When Ga replacing Ge (GaGe) in K3H2GeNO3 (P-1, No. 2) (1 in 4) is calculated with hybrid DFT (HSE06), the lattice parameter along the a axis is 6.353 Å, the b lattice parameter is 6.791 Å, the c is 7.252 Å, the average distance from the dopant site to its 4 nearest neighbors is 1.867 Å and the relative change in volume per atom is 0.609 %.
When As replacing Mo (AsMo) in rhombohedral moly disulfide (1 in 16) is calculated with DFT (PBEsol) (remark: doubtful: it includes the strain energy of another functional's geometry), the substitutional energy is 5.46 eV.
We ran SCAN on CaBi2O4 (C2/m, No. 12) (remark: doubtful: it includes the strain energy of another functional's geometry) and found that its formation energy from the elements is -1.82 eV/atom.
When In substituting for Zn in ZnTiNb2O8 (P2) (1 in 4) is calculated with DFT (PBEsol), the net spin magnetization integrated over the cell is 1 Bohr magnetons and the largest local spin magnetic moment μ_spin is 0.110 Bohr magnetons.
We ran hybrid DFT (HSE06) on TaVAl6 (P4/mmm, No. 123) and found that its density of states N(E) averaged over approximately E_F ± 0.4 eV is 0.116 states/eV per atom.
We ran DFT (PBEsol) on Sb replacing S (SbS) (next to 3 In and 1 Mg) in MgMnIn4S8 (R3m, No. 160) (1 in 16) (remark: not the ground state) and found that its substitutional energy is 2.64 eV.
We ran DFT (PBEsol) on the (100) face of Ni4Cu3Al (I4/mmm, No. 139) (5.4 Å film) and found that its γ_surf is 2.28 J/m².
When the (101) face of Ca5Au4Ge (P4/mmm, No. 123) (10.4 Å film) is calculated with hybrid DFT (HSE06), the density of states N(E) averaged over approximately E_F ± 0.2 eV is 0.412 states/eV per atom.
We ran N12 on Sr2Ca2Si3GeN4 (Pm, No. 6) (remark: doubtful: the cell and its end members may not have kept one structure) and found that its ΔH_mix relative to SrCaGe2N2 (P21/m) and SrCaSi2N2 (P21/m) is 19.13 meV atom⁻¹.
When the (11-20) surface of YPd2ZnGa2 (P-3m1) (6.4 Å film) is calculated with hybrid DFT (HSE06), the calculated E_g is 0.00 eV.
We ran DFT (r2SCAN) on Hf replacing Pd (HfPd) in B2 PdCu (1 in 16) (remark: doubtful: the average over energy may be far from the value at the Fermi level itself, and can even change the other way) and found that its density of states N(E) averaged over approximately E_F ± 0.4 eV is 0.383 states/eV per atom.
When ZrNbFe4 (F-43m, No. 216) is calculated with mBEEF, the net spin moment is 0.99 Bohr magnetons per atom.
When MgHf2O5 (Cmcm, No. 63) is calculated with DFT (r2SCAN) (remark: doubtful), the electron band mass is 0.51 mₑ.
We ran DFT (r2SCAN) on the neutral C vacancy (VC) (site 3 of 6) in Si2C3 (Cm, No. 8) (50-atom cell) and found that its calculated gap between the highest occupied and lowest unoccupied levels is 0.165 eV.
We ran DFT (PBEsol) on the (001) face of ScAg2Zn (Cmcm, No. 63) (6.9 Å film) and found that its work function φ is 4.12 eV.
When the neutral Mg vacancy (VMg) (site 1 of 3) in Mg5Ag4Cu (P4/mmm, No. 123) (40-atom cell, from the pure elements) is calculated with BEEF-vdW (remark: doubtful: it includes the strain energy of another functional's geometry), the defect formation energy is 1.11 eV.
When the (100) surface of Na2AgAsS4 (I-4) (7.0 Å film) is calculated with hybrid DFT (HSE06), the calculated E_g is 3.02 eV.
When LiLa3Ti4O12 (Cm, No. 8) is calculated with r2SCAN+rVV10, the density of states N(E) averaged over approximately E_F ± 0.4 eV is 0.316 states/eV per atom.
We ran hybrid DFT (HSE06) on NiPbF6 (R-3, No. 148) and found that its calculated E_g is 3.29 eV.
We ran DFT (r2SCAN) on W3B2 (P4/mbm) and found that its formation energy from the elements is -0.28 eV/atom.
We ran PET-OMat-S (machine-learned potential) on Ga replacing In (GaIn) (next to 4 Au, 3 Sb and 3 Sn) in Au4In3SnSb4 (Cm, No. 8) (1 in 9) and found that its substitutional energy is 0.09 eV.
When CoPt2Ni9 (P-3m1, No. 164) is calculated with r2SCAN+rVV10, the density of states N(E) averaged over approximately E_F ± 0.4 eV is 0.918 states/eV per atom, the spin polarisation near the Fermi level is -66.52 % and the largest local spin magnetic moment μ_spin is 2.006 Bohr magnetons.
When NbAu2Ag (Cm) is calculated with DFT (r2SCAN), the lattice parameter along the a axis is 5.077 Å, the b lattice parameter is 2.931 Å and the c is 9.596 Å.
When the (100) face of Cd4ZnSeTe4 (I-4m2, No. 119) (4.5 Å film) is calculated with DFT (r2SCAN), the γ_surf is 0.24 J/m².